Computed values

Calculations on Pb6MgSe7 (I4/mmm) (on the lattice of Pb6CdSe7) with DFT (r2SCAN) (remark: without LO-TO splitting) yield a highest optical phonon frequency at Γ of 264 cm⁻¹.
With DFT (r2SCAN), we obtain for SrAuSb (P-6m2) (remark: without LO-TO splitting) a highest optical phonon frequency at Γ of 149 cm⁻¹.